Simulation summary

Q: What does ωB97X-D3(BJ) give for gaseous B(SiH3)Cl2 (name: dichloro(silyl)borane)?
A: The r(B-Si) is 2.017 Å, the r(B-Cl) (center to ligand) is 1.746 Å, the angle subtended at B by two Cl atoms is 118 deg, the minimum Cl-B-Si angle is 120 deg and the largest angle subtended at B by Cl and Si is 121 deg.

Q: What does ωB97X-D3(BJ) give for the reaction of B(CH3)3 with SiH4 to form CH3B(CH3)SiH3 and CH4 in the gas phase?
A: The r_B–Si (new bond in product 1) is 2.03 Å, the Mayer bond order of the first product's new boron–silicon bond is 0.97, the Hirshfeld charge q(B) in the first product is 0.11 e, the length of the newly formed H–C bond in the second product is 1.10 Å and the MBO(H–C) for the new bond in the second product is 1.00.

Q: What does ωB97X-D3(BJ) give for the reaction of BCl3 with Si2H6 to form BCl2SiH3 and SiH3Cl in the gas phase?
A: The r_B–Si (new bond in product 1) is 2.02 Å, the Mayer bond order of the first product's new boron–silicon bond is 0.96, the Hirshfeld charge q(B) in the first product is 0.07 e, the length of the newly formed Si–Cl bond in the second product is 2.05 Å, the MBO(Si–Cl) for the new bond in the second product is 1.13 and the Si Hirshfeld charge (product 2) is 0.34 e.

Task: estimate the ωB97X-D3(BJ) result for gaseous B(SiH3)⁻ (doublet, anion of: (silyl)boron).
Answer: r(B-Si) 2.060 Å